GaAlNP (Pmm2, No. 25), tin-on-gallium substitution, substitution level 1/8 by r2SCAN -> DOS within ~0.4 eV of EF 0.067 states/eV per atom